According to DFT-r2SCAN, AgBaLaS3 in Cmcm has an energy of formation of -1.95 eV per atom. At the DFT-HSE06 level, Mn4Pd8MgInBi2 in C2/m shows an energy of formation of -0.66 eV per atom. At the DFT-HSE06 level, LiRhSi2 in P21/m shows an energy of formation of -0.54 eV per atom. At the r²SCAN+rVV10 level, Cu3NiTe4 in P-43m shows an energy of formation of -0.05 eV per atom. At the PET-OMat-S (machine-learned potential) level, HgMgSeTe in R3m shows an energy of formation of -0.56 eV per atom. At the optB88-vdW level, Au3YZr2 in P4/mmm shows an energy of formation of -0.61 eV per atom. According to SevenNet-0 (machine-learned potential), CuHfIn in P-62m (remark: doubtful: it relaxed to a cell whose proportions differ from the given one's by over 8%) has an energy of formation of -0.18 eV per atom. At the AM05 level, LuAgSSe in C2/m (remark: doubtful: it includes the strain energy of another functional's geometry) shows an energy of formation of -1.18 eV per atom. According to PET-OMAD-S (machine-learned potential), Al2NP in Pmn21 has an energy of formation of -0.78 eV per atom. According to DFT (LDA), AlReV2 in P42/mmc has an energy of formation of -0.32 eV per atom. According to OFR2, IrSbTe in Pmn21 (remark: doubtful: it includes the strain energy of another functional's geometry) has an energy of formation of -0.46 eV per atom. According to DFT (LDA), CuTaTe5 in Cmcm has an energy of formation of -0.12 eV per atom. According to DFT-PBEsol, CaCo2Ge2 in I4/mmm has an energy of formation of -0.52 eV per atom. At the DFT-HSE06 level, Ta2GaC MAX phase in P63/mmc (remark: doubtful: it includes the strain energy of another functional's geometry) shows an energy of formation of -0.64 eV per atom. At the r²SCAN-L level, PuGe3 in P4/mmm (remark: doubtful: it includes the strain energy of another functional's geometry) shows an energy of formation of -0.42 eV per atom. At the BLYP level, CaPdSn4 in Cmcm (remark: doubtful: it includes the strain energy of another functional's geometry) shows an energy of formation of -0.22 eV per atom. At the MACE-MPA-0 (machine-learned potential) level, Mn3NiPt4 in Cmmm shows an energy of formation of -0.37 eV per atom. According to MACE-MPA-0 (machine-learned potential), In3SiN in Cmcm has an energy of formation of 0.39 eV per atom. At the DFT-r2SCAN level, MnCrF6 in R-3 (remark: doubtful) shows an energy of formation of -2.92 eV per atom. According to MACE-MPA-0 (machine-learned potential), Co2MoTa in P21/m has an energy of formation of -0.08 eV per atom. At the PET-OMat-S (machine-learned potential) level, AuPdSi4 in P4/mmm shows an energy of formation of 0.01 eV per atom. According to MACE-MPA-0 (machine-learned potential), K3O4Rh in I4/mmm has an energy of formation of -1.24 eV per atom. At the DFT-r2SCAN level, V2WAl in P42/mmc shows an energy of formation of -0.15 eV per atom. At the DFT-HSE06 level, HfSbV in I4/mmm shows an energy of formation of -0.50 eV per atom.